{"formula": "(10-10) facet of LaCl3", "case": "reaction La* + Cl* + Htfac(g) → La(tfac)* + HCl(g) (tfac = trifluoroacetylacetonate) at a top La atom (originally bonded to 8 Cl), surface area of 1.96 nm² per cell", "xc": "rev-vdW-DF2//r2SCAN+rVV10", "remark": "not checked against measurements", "reaction energy of the ligand's uptake [eV]": -0.13}
{"formula": "LiF(100)", "case": "ligand transfer F* + PCl3 → Cl* + PFCl2, which hands Cl to a top Li atom (originally bonded to 5 F), 1.18 nm² cell", "xc": "ωB97M-V//r2SCAN+rVV10", "remark": "r2SCAN+rVV10 missed its lab check on barriers; the product has a lower form; the products lie above the transition state; the saddle covers only part of the step", "overall barrier (largest rise from any state to a later one, desorption included) [eV]": 1.99}
{"formula": "aqueous H2SO4-assisted hydrolysis intermediate for Si-O bond scission in the SiO2 model cluster Si(OSiH3)3-OH", "case": "3 further explicit waters, etchant at 1 mol/L, its parts already together, associative path; at this point: adduct", "xc": "B3LYP-D4/C-PCM", "Si-O distance (bond to the leaving group) [Å]": 1.913}
{"formula": "gas-phase dissociative electron attachment e⁻ + GaMe(NEt2) → GaMe + NEt2⁻", "xc": "CCSD(T)//ωB97X-D3(BJ)", "remark": "not checked against measurements", "thermochemical threshold energy at 0 K [eV]": 0.86}
{"formula": "clean monoclinic ZrO2(001) surface", "case": "C atom (in C2H5O; bonded to 3 H and C) of reacted EtOH (split into C2H5O (on Zr) and H (on O)), surface coverage 0.93 nm⁻²", "xc": "PBEsol ΔSCF on r2SCAN+rVV10 geometries", "remark": "not checked against measurements; the surface is metastable, as it has a lower form; other products may be lower", "core-level C 1s binding-energy shift (relative to C bonded to 3 H and C in gaseous EtOH) [eV]": -0.71}
{"formula": "Al2Ca", "sg": "Fd-3m, cubic", "case": "O–vacancy defect pair (O_{i}–V_{Ca})", "xc": "RPBE + defect scattering theory", "remark": "not checked against measurements", "residual resistivity in the dilute limit [μΩ cm per at.%]": 15.1}
{"formula": "amorphous SiOCN with 11% H (modelled as Si40O40N18C10H14)", "case": "reaction Si-O + H2S → Si-SH + H-O of one molecule with one Si-O bond, lowest found in a search over such bonds", "xc": "r2SCAN+rVV10", "remark": "barely checked against measurements; the glass is a bond-switching model; probably about 0.2 eV too low, to judge by coupled cluster on molecules", "transition-state energy (relative to the free gas and the empty glass) [eV]": 0.90}
{"formula": "gas-phase formation of CH3Si(CH3)2PH2 and H2 from SiH(CH3)3 and PH3 by protonolysis", "xc": "transition-state theory with Eckart tunneling on PBE0-D3(BJ)//ωB97X-D3(BJ)", "remark": "the same calculation in ωB97M-V missed its lab check on rates", "log10 of the rate constant in cm³ molecule⁻¹ s⁻¹ (100 °C, high-pressure limit)": -44.2, "log10 of the rate constant in cm³ molecule⁻¹ s⁻¹ (200 °C, high-pressure limit)": -37.9, "log10 of the rate constant in cm³ molecule⁻¹ s⁻¹ (300 °C, high-pressure limit)": -33.6, "log10 of the rate constant in cm³ molecule⁻¹ s⁻¹ (400 °C, high-pressure limit)": -30.5}
{"formula": "amorphous Ga2O3 (a-Ga2O3)", "case": "O atom (bonded to 3 Ga; 2.43 Å from the defect) at interstitial H (charge +1; as a hydroxyl; nearest metals Ga at 2.4 Å, Ga at 2.5 Å, Ga at 2.5 Å, Ga at 2.6 Å and Ga at 3.0 Å)", "xc": "LAK on r2SCAN geometries", "remark": "such values missed their lab check; a learned potential made the glass", "quadrupole coupling C_Q of ¹⁷O [MHz]": 3.98}
{"formula": "one hydrogen atom on suspended monolayer 1H-WSe2 with a single top-side selenium vacancy", "case": "saddle-point configuration for penetration", "xc": "r2SCAN+rVV10", "remark": "the highest hop lies on one face, not in the crossing; within the noise", "harmonic wavenumber of the guest with the sheet held still (3rd highest mode, negative if imaginary) [cm-1]": -141}
{"formula": "α-cristobalite SiO2(101) with 4.9 single silanols per nm²", "case": "reaction O-Sn(tBu)(NMe2)2* + H2O → O-Sn(tBu)(NMe2)(OH)* + HNMe2 (co-reactant's ligand exchange; following O-H* + Sn(tBu)(NMe2)3 → O-Sn(tBu)(NMe2)2* + HNMe2; the grafted Sn is bonded to one O of the surface), 1.63 nm² cell", "xc": "HSE06-D3(BJ)//r2SCAN+rVV10 with a ωB97M-V cluster correction", "remark": "r2SCAN+rVV10 missed its lab check on barriers", "activation barrier (from the adsorbed state) [eV]": 0.33, "transition-state energy (relative to the separated reactants) [eV]": -0.34, "reverse barrier (from the adsorbed products) [eV]": 0.30, "overall barrier (largest rise from any state to a later one, desorption included) [eV]": 0.60}
{"formula": "interstitial H near the SiO2/Si(001) interface", "case": "1.2 Å into the Si from interface 1, bonded to 2 Si at charge +1, bonded to 1 Si at charge -1", "xc": "DFT-HSE06", "remark": "one site in one model; this method missed its lab check", "effective correlation energy U (charge 0) [eV]": -0.14}